At the DFT (r2SCAN) level, TiWN2 in P4/mmm shows a computed band gap of 0.00 eV. According to hybrid DFT (HSE06), spinel cadmium thioaluminate has a computed band gap of 3.55 eV. Measurements on CdAl2S4 (tetragonal, I-4) find a band gap of 4.2 eV (approximate). At the DFT (r2SCAN) level, ordered Ge0.25Si0.75C in I-42m shows a computed band gap of 1.84 eV. At the DFT (r2SCAN) level, Bi8WMo2TeO24 in P21 shows a computed band gap of 2.29 eV. According to DFT (r2SCAN), Ba3LaTi4O12 in P63/mmc has a computed band gap of 0.00 eV. According to hybrid DFT (HSE06), LaYTi2O5S2 in P4/nmm has a computed band gap of 1.88 eV. At the r²SCAN+U level, PbCu2WO6 in Pbca shows a computed band gap of 1.87 eV. According to hybrid DFT (HSE06), KNaLiAs in Pmn21 has a computed band gap of 0.95 eV. At the hybrid DFT (HSE06) level, Li4Ca(O2)3 in P-6c2 shows a computed band gap of 3.98 eV. According to DFT (r2SCAN), BaMgSc2Al2Si2O12 in C2 has a computed band gap of 5.24 eV. At the DFT (r2SCAN) level, In5Sn24Sb5 in F-43m shows a computed band gap of 0.19 eV. At the r²SCAN+D4 level, GaI in Fm-3m shows a computed band gap of 1.54 eV.